Calculated properties

orthorhombic In2Ga2AlAs5 in F222, Imm2 order with 0% unlike pairs by PBEsol -> energy relative to the Imm2 order with 40% unlike pairs 1.991 meV/atom